First-principles data

Within DD-RSH-CAM, Ruᵢ in ζ-Nb₂O₅ (remark: a lower state may be missing; this method missed its lab check on levels) is found to have a ZPL (h⁺ capture at q = +3) of 2.52 eV, a structural relaxation energy after a defect of charge +3 captures a hole of 1.13 eV, a mean phonon energy Eph for capture of a hole by the +3 charge state of 66 meV, a lower bound to the Huang-Rhys S factor for hole capture at a centre in charge state +3 of 17.0, a classical NMP hole-capture barrier (initial charge state +3) of 0.43 eV and a peak emission energy Eem for hole capture at charge +3 (if radiative) of 1.40 eV. A vanadium interstitial in diamond cubic Si was studied in r2SCAN with HSE06 band edges (remark: a lower state may be missing), where its no-phonon line energy for electron trapping by the defect in charge state +2 equals 0.71 eV, its Franck–Condon shift for electron capture at charge +2 equals 0.03 eV and its free-to-bound emission linewidth at 300 K (electron capture in charge state +2) equals 0.09 eV. Se_O in ferroelectric orthorhombic ZrO₂ (lattice site of multiplicity 4 and Wyckoff letter a, bonded to 3 Zr and 1 O, bond lengths averaging 2.23 Å) was studied in r2SCAN with HSE06 band edges, where its no-phonon line energy for electron trapping by the defect in charge state +2 equals 3.32 eV, its Franck–Condon shift for electron capture at charge +2 equals 2.37 eV, its avg. phonon energy (e⁻ capture at q = +2) equals 45 meV, its lower bound to the Huang-Rhys S factor for electron capture at a centre in charge state +2 equals 53.0, its classical energy barrier to non-radiative electron capture by the defect in charge state +2 equals 0.09 eV and its free-to-bound emission linewidth at 300 K (electron capture in charge state +2) equals 0.92 eV. Ge_C in 4H-SiC (space group P6₃mc) (Wyckoff 2b site, 4-fold coordinated by Si, mean neighbour distance 1.88 Å) was studied in DD-RSH-CAM, where its no-phonon line energy for electron trapping by the defect in charge state +1 equals 2.77 eV, its Franck–Condon shift for electron capture at charge +1 equals 0.36 eV, its avg. phonon energy (e⁻ capture at q = +1) equals 85 meV, its lower bound to the Huang-Rhys S factor for electron capture at a centre in charge state +1 equals 4.3, its classical energy barrier to non-radiative electron capture by the defect in charge state +1 equals 4.00 eV and its free-to-bound emission peak (radiative electron capture, initial q = +1) equals 2.41 eV. Mo_B in zinc-blende BP (space group F4̄3m) was studied in r2SCAN with HSE06 band edges, where its no-phonon line energy for electron trapping by the defect in charge state +1 equals 1.12 eV, its Franck–Condon shift for electron capture at charge +1 equals 0.13 eV, its avg. phonon energy (e⁻ capture at q = +1) equals 66 meV, its lower bound to the Huang-Rhys S factor for electron capture at a centre in charge state +1 equals 2.0, its classical energy barrier to non-radiative electron capture by the defect in charge state +1 equals 1.83 eV and its free-to-bound emission linewidth at 300 K (electron capture in charge state +1) equals 0.24 eV. Niᵢ in β-Ga₂O₃ was studied in DD-RSH-CAM (remark: a lower state may be missing; a charge may not be stable; this method missed its lab check on levels), where its no-phonon line energy for electron trapping by the defect in charge state +3 equals 4.71 eV, its Franck–Condon shift for electron capture at charge +3 equals 0.93 eV, its avg. phonon energy (e⁻ capture at q = +3) equals 80 meV, its classical energy barrier to non-radiative electron capture by the defect in charge state +3 equals 3.84 eV, its free-to-bound emission peak (radiative electron capture, initial q = +3) equals 3.78 eV and its free-to-bound emission linewidth at 300 K (electron capture in charge state +3) equals 0.67 eV. Within r2SCAN with HSE06 band edges, Rh_Si in α-Si₃N₄ (space group P31c) (6c Wyckoff site, 4 N neighbors, mean distance 1.74 Å) is found to have a no-phonon line energy for electron trapping by the defect in charge state 0 of 3.25 eV, a Franck–Condon shift for electron capture at charge 0 of 0.69 eV, an avg. phonon energy (e⁻ capture at q = 0) of 99 meV, a lower bound to the Huang-Rhys S factor for electron capture at a centre in charge state 0 of 6.9, a classical energy barrier to non-radiative electron capture by the defect in charge state 0 of 2.39 eV and a free-to-bound emission linewidth at 300 K (electron capture in charge state 0) of 0.63 eV. B_Mo in 2H-MoS₂ (space group P6₃/mmc) was studied in DD-RSH-CAM (remark: this method missed its lab check on levels), where its no-phonon line energy for electron trapping by the defect in charge state 0 equals 1.13 eV, its Franck–Condon shift for electron capture at charge 0 equals 0.05 eV, its free-to-bound emission peak (radiative electron capture, initial q = 0) equals 1.08 eV and its free-to-bound emission linewidth at 300 K (electron capture in charge state 0) equals 0.12 eV. Within r2SCAN with HSE06 band edges + a polaron self-interaction correction, La_Ga in ZnInGaO₄ (space group R3m) is found to have a no-phonon line energy for electron trapping by the defect in charge state +1 of 2.59 eV, a Franck–Condon shift for electron capture at charge +1 of 1.31 eV, an avg. phonon energy (e⁻ capture at q = +1) of 36 meV, a lower bound to the Huang-Rhys S factor for electron capture at a centre in charge state +1 of 36.2, a classical energy barrier to non-radiative electron capture by the defect in charge state +1 of 0.31 eV and a free-to-bound emission linewidth at 300 K (electron capture in charge state +1) of 0.66 eV. Within hybrid DFT (HSE06), W_Ge in zinc-blende Ge₀.₅Si₀.₅ is found to have a ZPL (h⁺ capture at q = -1) of 0.80 eV, a structural relaxation energy after a defect of charge -1 captures a hole of 0.09 eV, a mean phonon energy Eph for capture of a hole by the -1 charge state of 42 meV, a lower bound to the Huang-Rhys S factor for hole capture at a centre in charge state -1 of 2.1, a classical NMP hole-capture barrier (initial charge state -1) of 1.48 eV and a peak emission energy Eem for hole capture at charge -1 (if radiative) of 0.71 eV. Within r2SCAN with HSE06 band edges, Mnᵢ in cubic GaAs (remark: a lower state may be missing) is found to have a ZPL (h⁺ capture at q = +1) of 0.96 eV. Within hybrid DFT (HSE06), Al on Ge's site in α-GeTe (space group R3m) (remark: a charge may not be stable; this method missed its lab check on levels) is found to have a ZPL (h⁺ capture at q = -1) of 0.38 eV, a structural relaxation energy after a defect of charge -1 captures a hole of 0.10 eV, a peak emission energy Eem for hole capture at charge -1 (if radiative) of 0.28 eV and a 300 K emission peak width (FWHM) for capture of a VBM hole by the -1 charge state of 0.17 eV. Cuᵢ in monoclinic HfO₂ was studied in r2SCAN with HSE06 band edges (remark: a lower state may be missing), where its no-phonon line energy for electron trapping by the defect in charge state +2 equals 3.38 eV, its Franck–Condon shift for electron capture at charge +2 equals 1.27 eV, its avg. phonon energy (e⁻ capture at q = +2) equals 56 meV, its classical energy barrier to non-radiative electron capture by the defect in charge state +2 equals 0.87 eV and its free-to-bound emission linewidth at 300 K (electron capture in charge state +2) equals 0.70 eV. Mo on Ti's site in rutile TiO2 (space group P42/mnm) was studied in DD-RSH-CAM, where its ZPL (h⁺ capture at q = +1) equals 2.32 eV, its structural relaxation energy after a defect of charge +1 captures a hole equals 1.15 eV, its mean phonon energy Eph for capture of a hole by the +1 charge state equals 79 meV, its lower bound to the Huang-Rhys S factor for hole capture at a centre in charge state +1 equals 14.7, its classical NMP hole-capture barrier (initial charge state +1) equals 0.29 eV and its peak emission energy Eem for hole capture at charge +1 (if radiative) equals 1.16 eV. Within r2SCAN with HSE06 band edges, Ti_Al in ordered Ga₀.₁₂₅Al₀.₈₇₅N (space group Cm) (ordered alloy, Wyckoff position 4b, coordinated by 4 N at an average distance of 1.89 Å) (remark: this method missed its lab check on levels) is found to have a ZPL (h⁺ capture at q = 0) of 3.84 eV, a structural relaxation energy after a defect of charge 0 captures a hole of 0.78 eV, a mean phonon energy Eph for capture of a hole by the 0 charge state of 84 meV, a lower bound to the Huang-Rhys S factor for hole capture at a centre in charge state 0 of 9.2, a classical NMP hole-capture barrier (initial charge state 0) of 2.99 eV and a 300 K emission peak width (FWHM) for capture of a VBM hole by the 0 charge state of 0.63 eV. Sr_B in hexagonal BN was studied in hybrid DFT (HSE06) (remark: not checked against measurements), where its no-phonon line energy for electron trapping by the defect in charge state 0 equals 3.34 eV, its Franck–Condon shift for electron capture at charge 0 equals 0.81 eV, its avg. phonon energy (e⁻ capture at q = 0) equals 111 meV, its classical energy barrier to non-radiative electron capture by the defect in charge state 0 equals 1.97 eV, its free-to-bound emission peak (radiative electron capture, initial q = 0) equals 2.53 eV and its free-to-bound emission linewidth at 300 K (electron capture in charge state 0) equals 0.72 eV.